First-principles data

When AlTi2W3 in R-3m is calculated with r2SCAN, the heat of formation is 0.02 eV per atom.
We ran r2SCAN on B10Be2Ti5V in Amm2 and found that its heat of formation is -0.93 eV per atom.
When Sb2SeZn in R3m is calculated with HSEsol, the heat of formation is -0.30 eV per atom.
We ran r2SCAN on MgTi3N4 in R-3m and found that its heat of formation is -1.76 eV per atom.
We ran r²SCAN+rVV10 on As6K3P in P4_1 and found that its heat of formation is -0.43 eV per atom.
When C2MgSi2 in P-6m2 is calculated with r2SCAN, the heat of formation is -0.07 eV per atom.
When CoS2Zn in I-42d is calculated with r²SCAN+rVV10, the heat of formation is -0.72 eV per atom.
We ran r2SCAN on GaPSZn in R3m and found that its heat of formation is -0.73 eV per atom.